Simulation summary

MgAgF4 (P21/c) by r2SCAN -> ΔEf -2.5 eV atom⁻¹
Li2O (P42/mnm), (001) surface, 18.4 Å film by HISS -> calculated band gap 5.2 eV [experiment: bulk Li2O (Fm-3m): band gap = 8.0 eV (single crystal)]
HgZn2S3 (Imm2), (100) surface, 5.8 Å film by HSE06 -> ionization energy 6.5 eV
Al4TiGeO10 (Amm2) by MACE-MPA-0+D3(BJ) (machine-learned potential) -> ΔEf -3.0 eV atom⁻¹
Sc2NiAl4Si2, film with its surfaces parallel to the (001) planes, ~9 Å thick, indexed on the ordered crystal's axes by HSE06 -> E_vac − EF 3.2 eV
Ir3CuZn4 (I4/mmm), Li substituting for Zn, 12.5% Li by HSE12 -> mean density of states in a window of roughly ±0.4 eV centred on EF 0.292 states/eV per atom
Y2Ni2Ga (Immm), (010)-oriented surface, 7.9 Å slab by r2SCAN -> E_vac − EF 3.8 eV
Zr2Al3 (Fdd2) by PET-OMat-S (machine-learned potential) -> volume 19 Å3/atom
Hf2TiCu4Si4 (C2/m), neutral Cu monovacancy, periodic cell with 33 atoms by r2SCAN+rVV10 -> mean density of states in a window of roughly ±0.4 eV centred on EF 0.405 states/eV per atom
Ti3MoIr (Cmcm) by PET-OMat-S (machine-learned potential) -> bulk modulus 170 GPa
Pt9In2Bi (P4/mmm), neutral antisite Pt on the In sublattice, 24-atom supercell, referenced to the pure elements by MACE-MPA-0 (machine-learned potential) -> formation energy E_f 1.7 eV
Ir2Al8Ge (C2/m), (010)-oriented surface, 7.1 Å slab by rev-vdW-DF2 -> E_vac − EF 4.4 eV
beta1-Cu3Al (Fm-3m), Pb substituting for Al, 1 in 8 by r2SCAN+SOC (remark: doubtful: it includes the strain energy of another functional's geometry) -> substitution energy 2.3 eV
LaV2Si2C (P4/mmm), neutral C monovacancy, periodic cell with 24 atoms by HSE06 -> mean density of states in a window of roughly ±0.4 eV centred on EF 0.408 states/eV per atom
In2AlPAs2 (P-3m1) by r2SCAN -> a-axis lattice constant 3.870 Å, lattice constant c 9.549 Å
WPt2, film with its surfaces parallel to the (010) planes, thickness ≈ 8 Å by MS0 -> E_vac − EF 5.2 eV